r²SCAN-D4//ωB97X-D3(BJ) gives gaseous Si(SiH3)2 (name: bis(silyl)silicon) (remark: not checked against measurements) a vertical electron affinity of 2.01 eV, an adiabatic electron affinity of 2.30 eV and an anion vertical detachment energy of 2.46 eV.
PBE0-D3(BJ)//ωB97X-D3(BJ) predicts that gaseous CrO2Me2 (name: dimethyldioxochromium) (remark: not checked against measurements) has a vertical electron affinity of 2.13 eV and an adiabatic electron affinity of 2.65 eV.
B2GP-PLYP-D3(BJ)//ωB97X-D3(BJ) predicts that gaseous Nb(SH) (name: (sulfanyl)niobium) (remark: not checked against measurements; spin-contaminated) has a vertical electron affinity of 0.81 eV.
PBE0-D3(BJ)//ωB97X-D3(BJ) gives gaseous AuCl (name: gold monochloride) (remark: not checked against measurements) a vertical electron affinity of 2.01 eV, an adiabatic electron affinity of 2.11 eV and an anion vertical detachment energy of 2.35 eV.
r²SCAN-D4//ωB97X-D3(BJ) predicts that gaseous IrCl (name: iridium monochloride) (remark: not checked against measurements; includes a large, rough spin-orbit shift) has a vertical electron affinity of 1.77 eV.
ωB97M-V//ωB97X-D3(BJ) gives gaseous AlFBr2 (name: dibromofluoroaluminium) (remark: not checked against measurements) a vertical electron affinity of 0.20 eV, an adiabatic electron affinity of 1.27 eV and an anion vertical detachment energy of 2.47 eV.
ωB97M-V//ωB97X-D3(BJ) gives gaseous RuBr (name: ruthenium monobromide) (remark: not checked against measurements; includes a large, rough spin-orbit shift; not a one-electron transition, so may not be a spectrum's first strong band) a vertical electron affinity of 1.20 eV and an anion vertical detachment energy of 1.33 eV.
ωB97M-V//ωB97X-D3(BJ) predicts that gaseous SnCl(NMe2)2 (name: chlorobis(dimethylamido)tin) (remark: not checked against measurements) has a vertical electron affinity of 2.09 eV, an adiabatic electron affinity of 2.78 eV and an anion vertical detachment energy of 3.30 eV.
B2GP-PLYP-D3(BJ)//ωB97X-D3(BJ) gives gaseous WCp(CO)(NO) (name: carbonyl(cyclopentadienyl)(nitrosyl)tungsten) (remark: not checked against measurements; a ground state's spin is unsure; spin-contaminated) a vertical electron affinity of 1.05 eV and an adiabatic electron affinity of 1.32 eV.
r²SCAN-D4//ωB97X-D3(BJ) predicts that gaseous SnCl2I2 (name: dichlorodiiodotin) (remark: not checked against measurements; probably a little low, as the bonds to iodine come out too short) has a vertical electron affinity of 1.70 eV and an anion vertical detachment energy of 3.39 eV.
ωB97M-V//ωB97X-D3(BJ) gives gaseous Mo(EtCp)(CO)2 (name: dicarbonyl(ethylcyclopentadienyl)molybdenum) (remark: not checked against measurements) a vertical electron affinity of 1.26 eV, an adiabatic electron affinity of 1.45 eV and an anion vertical detachment energy of 1.83 eV.
PBE0-D3(BJ)//ωB97X-D3(BJ) predicts that gaseous InBr2I (name: dibromoiodoindium) (remark: not checked against measurements; probably a little low, as the bonds to iodine come out too short) has a vertical electron affinity of 1.30 eV and an anion vertical detachment energy of 3.23 eV.
CCSD(T)//ωB97X-D3(BJ) predicts that gaseous CuBr2 (name: copper dibromide) (remark: not checked against measurements) has a vertical electron affinity of 4.37 eV, an adiabatic electron affinity of 4.40 eV and an anion vertical detachment energy of 4.55 eV.
ωB97M-V//ωB97X-D3(BJ) gives gaseous RuI(CO) (name: carbonyliodoruthenium) (remark: not checked against measurements; a ground state's spin is unsure; probably a little low, as the bonds to iodine come out too short) a vertical electron affinity of 2.39 eV.
B2GP-PLYP-D3(BJ)//ωB97X-D3(BJ) gives gaseous RuO2Cl2 (name: dichlorodioxoruthenium) (remark: not checked against measurements) a vertical electron affinity of 2.47 eV, an adiabatic electron affinity of 3.01 eV and an anion vertical detachment energy of 2.94 eV.
B2GP-PLYP-D3(BJ)//ωB97X-D3(BJ) gives gaseous Ni(CO)2(PH3) (name: dicarbonyl(phosphine)nickel) (remark: not checked against measurements; the double hybrid and the other functionals disagree; spin-contaminated) a vertical electron affinity of -0.93 eV.
CCSD(T)//ωB97X-D3(BJ) gives gaseous RuH (name: ruthenium monohydride) (remark: not checked against measurements) a vertical electron affinity of 0.73 eV, an adiabatic electron affinity of 0.74 eV and an anion vertical detachment energy of 0.73 eV.
ωB97M-V//ωB97X-D3(BJ) predicts that gaseous W(CO)5(N2) (name: pentacarbonyl(dinitrogen)tungsten) (remark: not checked against measurements) has a vertical electron affinity of 0.36 eV, an adiabatic electron affinity (the anion is in loosely held pieces) of 1.15 eV and an anion vertical detachment energy (the anion is in loosely held pieces) of 2.33 eV.
CCSD(T)//ωB97X-D3(BJ) gives gaseous Ta(NMe2) (name: (dimethylamido)tantalum) (remark: not checked against measurements) a vertical electron affinity of 0.18 eV, an adiabatic electron affinity of 0.26 eV and an anion vertical detachment energy of 0.32 eV.
PBE0-D3(BJ)//ωB97X-D3(BJ) gives gaseous Ru(allyl)I(CO) (name: (allyl)(carbonyl)iodoruthenium) (remark: not checked against measurements; probably a little low, as the bonds to iodine come out too short) a vertical electron affinity of 0.96 eV and an anion vertical detachment energy of 2.81 eV.
CCSD(T)//ωB97X-D3(BJ) predicts that gaseous Rh(OH) (name: hydroxorhodium) (remark: not checked against measurements; not a one-electron transition, so may not be a spectrum's first strong band) has a vertical electron affinity of 1.07 eV.
PBE0-D3(BJ)//ωB97X-D3(BJ) predicts that gaseous PtI (name: platinum monoiodide) (remark: not checked against measurements; includes a large, rough spin-orbit shift; probably a little low, as the bonds to iodine come out too short) has a vertical electron affinity of 2.17 eV.
B2GP-PLYP-D3(BJ)//ωB97X-D3(BJ) predicts that gaseous RhI2 (name: rhodium diiodide) (remark: not checked against measurements; a ground state's spin is unsure; probably a little low, as the bonds to iodine come out too short) has a vertical electron affinity of 3.59 eV.
ωB97M-V//ωB97X-D3(BJ) predicts that gaseous IrF5 (name: iridium pentafluoride) (remark: not checked against measurements) has a vertical electron affinity of 4.62 eV, an adiabatic electron affinity of 5.08 eV and an anion vertical detachment energy of 5.39 eV.